Computed values

Compound, Symmetry, Case, Method, Remark, Workfunction [eV]
(0 0 1) Sc₅S₂ surface, C2/c, 9.3 Å film, HSE12s, -, 3.39
(1 1 0) ZrTi₂Nb₂N₅ surface, I4mm, 6.5 Å film, DFT (PBEsol), -, 2.96
(1 1 0) ZrRhCuIn surface, F-43m, 6.8 Å film, HSE06 hybrid DFT, -, 3.97
(0 1 0) VMo₂ surface, Cmcm, 13.0 Å film, r2SCAN+SOC, -, 4.57
(0 0 1) tetragonal YC₂ surface, -, 9.2 Å film, r2SCAN meta-GGA, -, 4.25
Mn2Co2SiGe, P-6m2, "(11-20) surface, 7.9 Å film", HSE06 hybrid DFT, doubtful, 4.46
(0 0 1) VW₅Mo₆ surface, Immm, 13.3 Å film, r2SCAN meta-GGA, -, 4.68
Ti5Sb3, -, "(101) film, about 7 Å thick, with Nb for the outermost Ti", HSE06 hybrid DFT, -, 4.06
(1 0 0) LaCuRhGe₂ surface, I-4m2, 8.4 Å film, HSE03, -, 3.69
(0 0 1) LaPd₄Sn₂ surface, P4₂/mnm, 6.3 Å film, HSE06 hybrid DFT, -, 3.79
(0 0 1) Lu₂Pt surface, Pnma, 12.7 Å film, N12, -, 2.67
MgZr₂, -, "(10-11) thin film, about 14 Å thick", DFT-LDA, -, 4.01
AgGa2Al3, C2/m, "(010) surface, 8.7 Å film", DFT-LDA, -, 4.04
HfTaS₃Se, -, free-standing 2D crystal, HSE06 hybrid DFT, doubtful, 5.15
Ag₅Cu, -, "(010) thin film, about 8 Å thick ({11-20} on the underlying hexagonal axes)", HSE06 hybrid DFT, -, 4.03
NbRh, Pmma, "(110) surface, 3.7 Å film", HSEsol, -, 3.94